* In$_3$Rh$_2$Nb$_3$ (P-62m, No. 189): DFT-r2SCAN σ$_{abs}$/V for a small spherical nanoparticle in water at λ = 400–700 nm 12 μm²/μm³, σ$_{abs}$/V for a small spherical nanoparticle in water at λ = 700–1350 nm 3.7 μm²/μm³
* MnCuBr$_5$ (C2/c, No. 15): r²SCAN+U+rVV10 magnitude of e²qQ/h at the Mn site 11.3 MHz, highest pure quadrupole resonance frequency of manganese 3.08 MHz
* CaCu5-type SrCu5 (P6/mmm): DFT-r2SCAN resistivity × MFP, worst axis 14.6 ×10⁻¹⁶ Ω m²
* triclinic AgPdI3O9 (#2): r²SCAN + SOC magnitude of the valence-band spin splitting 0.00 meV, coefficient α of the SOC-induced valence-band spin splitting 0.00 eV Å, spin-splitting energy ΔE (CB) 0.00 meV, k-linear conduction-band spin-splitting coefficient 0.00 eV Å